Simulation summary

atomic H adsorbed on Si-terminated C54-TiSi2(111) precovered with 7.3 Cl per nm², 1.36 nm² cell; r²SCAN+rVV10//rev-vdW-DF2 (remark: the same calculation in rev-vdW-DF2 missed its lab check on clean surfaces; the surface itself rearranges; the layer has a lower arrangement that the search missed; may include a further rebuilding of the surface); ΔE<sub>f</sub> (vs. H<sub>2</sub>(g)): -0.43 eV; weakening of adsorption relative to the clean surface (positive if weaker): -0.12 eV